DFT results

formula & space group & functional & remark & bulk/shear modulus ratio & longitudinal sound velocity [km s⁻¹] & shear sound velocity [km s⁻¹] & vm [km s⁻¹] & TD [K] & minimum lattice thermal conductivity κ_min [W/m-K] \\
\hline
rhombohedral SrAl2As2O7 & R32, rhombohedral & r2SCAN & - & 2.63 & 5.48 & 2.75 & 3.09 & 370 & 0.99 \\
triclinic silver gold antimonide (Ag5Au4Sb) & P-1, triclinic & r2SCAN & metallic, and in good metals electrons carry most of the heat & 5.14 & 3.27 & 1.28 & 1.46 & 165 & 0.47 \\
orthorhombic manganese zirconium niobium oxide (Mn2ZrNbO8) & Cmmm, orthorhombic & r2SCAN+U & metallic, and in good metals electrons carry most of the heat & 2.05 & 7.86 & 4.27 & 4.77 & 636 & 1.8 \\
orthorhombic rhodium selenide (Rh2Se) & Cmcm, orthorhombic & r2SCAN+rVV10 & metallic, and in good metals electrons carry most of the heat & 1.68 & 3.70 & 2.13 & 2.36 & 268 & 0.64 \\